Calculated properties

HSE06 run on AgAu₄Pt [Cmmm], v_Pt⁰, relative to the pure elements, supercell of 36 atoms (remark: doubtful: it includes the strain energy of another functional's geometry) finished: E_f = 0.67 eV
WC run on V₄Pd₃CaO₁₂ [Im3̄], Ta_V, 1 out of 8 (remark: doubtful: it includes the strain energy of another functional's geometry) finished: energy of substitution = -1.50 eV
LDA run on BiIn₄Ag₁₅ [P4/mmm], v_Ag⁰ (site 3 of 6), cell size N_atoms = 40 finished: electronic density of states near the Fermi level (within about 0.4 eV) = 0.320 states/eV per atom
PBEsol run on YAsSe (010) [Pnma], 5.8 Å thick finished: computed bandgap energy = 0.00 eV